Computed values

HSE06 gives lanthanum copper oxyselenide in P4/nmm, #129 a computed band gap of 2.72 eV. In the lab, it shows a band gap of 2.82 eV (tetragonal, direct). an optimally tuned hybrid gives perovskite calcium titanate in Pnma, #62 a computed band gap of 4.28 eV. Experimentally, it has a band gap of 3.5 eV (approximate value). LDA predicts that Cu2 Na1 Te2 in P-3m1, #164 has a bulk modulus of 45 GPa. r2SCAN gives Rh1 Si1 Zr4 in Cmmm, #65 a shear modulus of 35 GPa and a Young's modulus of 96 GPa.